* amorphous In-Ga-Zn oxide (In:Ga:Zn = 3:2:1), O atom (bonded to 3 In; 2.54 Å from the defect) at an O vacancy holding two H (charge 0; as two H on metals; the missing O was bonded to 1 In, 1 Ga and 1 Zn; nearest metals Ga at 1.8 Å, Zn at 1.9 Å, In at 2.2 Å, Ga at 3.2 Å and Ga at 3.5 Å): DFT-r2SCAN (remark: such values missed their lab check; a learned potential made the glass) NQCC C_Q for ¹⁷O 5.74 MHz, electric-field-gradient (EFG) asymmetry η 0.08
* Ga-Zn-O in the amorphous phase (Ga:Zn at. ratio 5:1), O atom (bonded to 3 Ga; 3.01 Å from the defect) at interstitial H (charge +1; as a hydroxyl; nearest metals Ga at 2.4 Å, Ga at 2.4 Å, Ga at 2.8 Å, Ga at 3.0 Å and Ga at 3.1 Å): DFT-r2SCAN (remark: such values missed their lab check; a learned potential made the glass) NQCC C_Q for ¹⁷O 4.58 MHz, electric-field-gradient (EFG) asymmetry η 0.34